r2SCAN meta-GGA predicts that an O atom (bonded to 2 In and 1 Ga; 3.60 Å from the defect) at interstitial H (charge +1; as a hydroxyl; nearest metals Ga at 2.4 Å, In at 2.6 Å, In at 2.6 Å, Zn at 2.7 Å and In at 2.8 Å) in amorphous In-Ga-Zn oxide (In:Ga:Zn = 3:1:2) (remark: such values missed their lab check; a learned potential made the glass) has a C_Q (e²qQ/h) of ¹⁷O of 5.60 MHz and a ηQ of 0.25.
LAK on r²SCAN geometries gives an O atom (bonded to 3 In and 1 Zn at 1.94 to 2.39 Å) in a-InGaZnO₄ (cooling rate 3 K/ps) (defect-free, quenched sample 7) (remark: such values missed their lab check; a learned potential made the glass) a C_Q (e²qQ/h) of ¹⁷O of 2.22 MHz.
HSE06 on r²SCAN geometries gives an O atom (bonded to 2 Ga; to 2 Ga and 1 Zn without the defect; 2.49 Å from the defect) at an O vacancy holding two H (charge +2; as one H on metal and a hydroxyl; the missing O was bonded to 3 Ga; nearest metals Ga at 1.6 Å, Ga at 2.0 Å, Ga at 2.7 Å, Ga at 3.4 Å and Ga at 3.4 Å) in a-GaZnO (Ga:Zn = 2:1) (remark: such values missed their lab check; a learned potential made the glass; includes a lasting rearrangement of the glass) a C_Q (e²qQ/h) of ¹⁷O of -6.30 MHz.
HSE06 on r²SCAN geometries gives an O atom (bonded to 2 In and 1 Ga; 3.44 Å from the defect) at interstitial H (charge -1; as H on metal; nearest metals Ga at 1.6 Å, In at 2.5 Å, In at 2.7 Å, Ga at 3.2 Å and Ga at 3.3 Å) in amorphous 3:2:1 indium-gallium-zinc oxide (remark: such values missed their lab check; a learned potential made the glass; usually not the lowest form at this charge; includes a lasting rearrangement of the glass) a C_Q (e²qQ/h) of ¹⁷O of 5.60 MHz.
HSE06 on r²SCAN geometries gives an O atom (bonded to 2 In and 2 Zn at 2.03 to 2.34 Å) in a-InZnO (In:Zn = 1:1) (defect-free, quenched sample 2) (remark: such values missed their lab check; a learned potential made the glass) a C_Q (e²qQ/h) of ¹⁷O of 4.39 MHz.
LAK on r²SCAN geometries predicts that an O atom (bonded to 2 In and 1 Ga at 1.95 to 2.27 Å) in amorphous 2:2:1 indium-gallium-zinc oxide (defect-free, quenched sample 7) (remark: such values missed their lab check; a learned potential made the glass) has a C_Q (e²qQ/h) of ¹⁷O of 3.16 MHz.
LAK on r²SCAN geometries gives an O atom (bonded to 1 Ga and 2 Zn; 3.04 Å from the defect) at interstitial H (charge +1; as a hydroxyl; nearest metals Zn at 2.2 Å, Zn at 2.4 Å, Ga at 2.4 Å, Zn at 2.5 Å and Zn at 2.5 Å) in amorphous 1:3:2 indium-gallium-zinc oxide (remark: such values missed their lab check; a learned potential made the glass) a C_Q (e²qQ/h) of ¹⁷O of 5.18 MHz.
HSE06 on r²SCAN geometries predicts that an O atom (bonded to 3 In and 1 Zn; 3.90 Å from the defect) at interstitial H (charge -1; as a hydroxyl; nearest metals In at 2.4 Å, In at 2.6 Å, Zn at 2.6 Å, In at 2.6 Å and In at 3.3 Å) in amorphous 2:1:1 indium-gallium-zinc oxide (remark: such values missed their lab check; a learned potential made the glass; it may ionize in a larger cell; metals trap two of the electrons, and in HSE06 such forms are almost never as stable as charge +1) has a C_Q (e²qQ/h) of ¹⁷O of -1.99 MHz.
HSE06 on r²SCAN geometries predicts that an O atom (bonded to 3 In; to 4 In without the defect; 2.76 Å from the defect) at an O vacancy holding one H (charge +1; as H on metal; the missing O was bonded to 4 In; nearest metals In at 1.9 Å, In at 2.2 Å, In at 2.3 Å, In at 2.5 Å and In at 3.7 Å) in am-In₂O₃ (remark: such values missed their lab check; a learned potential made the glass; the sign means little, as η is near 1) has a C_Q (e²qQ/h) of ¹⁷O of -3.90 MHz.
r2SCAN meta-GGA predicts that an O atom (bonded to 2 In and 2 Zn; 3.25 Å from the defect) at an O vacancy (charge 0; the missing O was bonded to 2 In and 2 Zn; nearest metals Zn at 1.6 Å, In at 2.0 Å, Zn at 2.2 Å, In at 2.6 Å and Zn at 2.7 Å) in amorphous In-Zn oxide (In:Zn = 1:3) (remark: such values missed their lab check; a learned potential made the glass; it may ionize in a larger cell) has a C_Q (e²qQ/h) of ¹⁷O of 3.16 MHz and a ηQ of 0.66.
HSE06 on r²SCAN geometries gives an O atom (bonded to 1 In, 1 Ga and 1 Zn; 2.42 Å from the defect) at an O vacancy (charge +2; the missing O was bonded to 1 In, 1 Ga and 2 Zn; nearest metals Zn at 2.4 Å, In at 2.5 Å, Zn at 2.7 Å, Zn at 2.9 Å and Ga at 3.0 Å) in amorphous 1:1:2 indium-gallium-zinc oxide (remark: such values missed their lab check; a learned potential made the glass; includes a lasting rearrangement of the glass) a C_Q (e²qQ/h) of ¹⁷O of 5.19 MHz.
LAK on r²SCAN geometries predicts that an O atom (bonded to 4 Zn; to 1 In and 3 Zn without the defect; 2.23 Å from the defect) at interstitial H (charge -1; as a hydroxyl; nearest metals Zn at 2.4 Å, Zn at 2.5 Å, Zn at 2.5 Å, Zn at 2.5 Å and Zn at 2.6 Å) in a-InZnO (In:Zn = 1:5) (remark: such values missed their lab check; a learned potential made the glass; it may ionize in a larger cell; metals trap two of the electrons, and in HSE06 such forms are almost never as stable as charge +1) has a C_Q (e²qQ/h) of ¹⁷O of 1.89 MHz.
LAK on r²SCAN geometries gives an O atom (bonded to 1 In, 1 Ga and 2 Zn at 1.86 to 2.35 Å) (the lower in coupling of 2 such) in amorphous In-Ga-Zn oxide (In:Ga:Zn = 5:1:3) (defect-free, quenched sample 1) (remark: such values missed their lab check; a learned potential made the glass) a C_Q (e²qQ/h) of ¹⁷O of -1.35 MHz.
LAK on r²SCAN geometries predicts that an O atom (neighbours Ga at 1.85 Å (which has 4 O), Ga at 1.90 Å (3 O), Ga at 1.93 Å (4 O); 2.2 Å from the defect) at an O vacancy (charge 0; the missing O was bonded to 4 Ga; nearest metals Ga at 1.8 Å, Ga at 2.1 Å, Ga at 2.3 Å, Ga at 2.3 Å and Ga at 3.2 Å) in amorphous In-Ga oxide (In:Ga = 1:2) (remark: such values missed their lab check; a learned potential made the glass) has a C_Q (e²qQ/h) of ¹⁷O of 5.48 MHz and a ηQ of 0.47.
LAK on r²SCAN geometries gives an O atom (bonded to 2 In, 1 Ga and 1 Zn at 1.87 to 2.50 Å) in amorphous 1:3:6 indium-gallium-zinc oxide (defect-free, quenched sample 4) (remark: such values missed their lab check; a learned potential made the glass) a C_Q (e²qQ/h) of ¹⁷O of -3.43 MHz.
LAK on r²SCAN geometries predicts that an O atom (bonded to 2 In and 2 Ga at 2.00 to 2.24 Å) in amorphous 4:1:1 indium-gallium-zinc oxide (defect-free, quenched sample 2) (remark: such values missed their lab check; a learned potential made the glass) has a C_Q (e²qQ/h) of ¹⁷O of 2.30 MHz.